Computed values

When trigonal AgScTe₂ (#156) is calculated with HSE06, the theoretical band-gap energy is 1.32 eV.
We ran r²SCAN on Sr2LaCu6 (P6/mmm) and found that its cell volume per atom is 21.6 Å³ per atom.
When CsMgAuSe2 (Cmme) is calculated with r²SCAN, the mass density is 5.62 g/cm3, the signed distance to the hull of all other phases (positive above) is -16 meV/atom and the cohesive energy (E_coh) is 3.32 eV atom⁻¹.
When tetragonal CuHgPS₄ (#82) is calculated with r2SCAN+rVV10, the mass density is 4.99 g/cm3, the signed distance to the hull of all other phases (positive above) is -4 meV/atom and the cohesive energy (E_coh) is 3.27 eV atom⁻¹.
When monoclinic BCoFO₂ (#5) is calculated with r2SCAN+rVV10, the max. atomic moment is 2.48 Bohr magnetons, the μ_0M is 0.00 T and the energy of the lowest non-ferromagnetic order relative to the ferromagnetic state is -27 meV per magnetic atom.
When tetragonal Ca₃H₄Te (#123) is calculated with r²SCAN, the heat of formation is -0.96 eV atom⁻¹.
We ran r²SCAN on tetragonal CuGaLa₂O₆ (#87) and found that its cell volume per atom is 11.7 Å³ per atom.
When orthorhombic Na₃Ni₂O₆Sb (#70) is calculated with r²SCAN, the total magnetic moment per atom is 0.00 Bohr magnetons per atom.
Measurements on TlF (Pbcm) find a cohesive energy of 582 kJ/mol (heats of formation). Measurements on TlF (α) find a density of 8.36 g/cm³. We ran r2SCAN+rVV10 on cubic thallous fluoride (#225) and found that its mass density is 8.86 g/cm3, its signed distance to the hull of all other phases (positive above) is 64 meV/atom and its cohesive energy (E_coh) is 3.44 eV atom⁻¹.
When triclinic ClN₉O₃₁Zn₅ (#1) is calculated with HSE06, the theoretical lowest direct bandgap is 4.46 eV.
We ran r²SCAN on tetragonal Ni₂O₅P (#141) and found that its max. atomic moment is 1.40 Bohr magnetons, its μ_0M is 0.00 T, its magnitude of the spin polarisation P at the Fermi energy is 0.0 % and its energy of the lowest non-ferromagnetic order relative to the ferromagnetic state is -6 meV per magnetic atom.
When H3B7O9 (P1) is calculated with GGA-PBE, the total magnetic moment per atom is 0.00 Bohr magnetons per atom.
When triclinic AuCl₄PdRb (#2) is calculated with r²SCAN, the signed distance to the hull of all other phases (positive above) is 37 meV/atom.
When orthorhombic AsFO₃Si (#62) is calculated with r2SCAN+rVV10, the cell volume per atom is 13.9 Å³ per atom.
We ran r2SCAN+rVV10 on triclinic CdCl₄I₂Tc (#2) and found that its cell volume per atom is 27.2 Å³ per atom.
We ran r²SCAN on orthorhombic Al₂F₇Na (#74) and found that its G-modulus is 50.5 GPa and its E is 123 GPa.
When hexagonal BeMn₃Si₂Ta₃ (#189) is calculated with r²SCAN, the max. atomic moment is 2.99 Bohr magnetons, the μ_0M is 0.75 T, the magnitude of the spin polarisation P at the Fermi energy is 28 % and the energy of the lowest non-ferromagnetic order relative to the ferromagnetic state is 18.6 meV per magnetic atom.
When tetragonal Cl₄CoRb (#88) is calculated with r2SCAN+U (remark: the magnetic order is undecided), the total magnetic moment per atom is 0.00 Bohr magnetons per atom.
When tetragonal OsPtSn₂Ta₂ (#115) (no spin) is calculated with r²SCAN, the bulk modulus is 189 GPa.
We ran r2SCAN+rVV10 on Cs2AgMoCl6 (Fm-3m) and found that its heat of formation is -1.66 eV atom⁻¹.
When RbSb2O5F (Cm) is calculated with HSE06, the theoretical lowest direct bandgap is 4.63 eV.
We ran r²SCAN on orthorhombic CaPtZn₂ (#63) and found that its mass density is 8.06 g/cm3, its signed distance to the hull of all other phases (positive above) is 25 meV/atom, its cohesive energy (E_coh) is 3.33 eV atom⁻¹ and its density of states at the Fermi energy is 0.50 per eV per atom.
We ran rev-vdW-DF2 on TlZnCl4 (P1) and found that its cell volume per atom is 26.3 Å³ per atom.
When kesterite copper nickel tin sulfide is calculated with GGA-PBE, the max. atomic moment is 0.79 Bohr magnetons, the μ_0M is 0.00 T, the magnitude of the spin polarisation P at the Fermi energy is 0.0 % and the energy of the lowest non-ferromagnetic order relative to the ferromagnetic state is -1 meV per magnetic atom.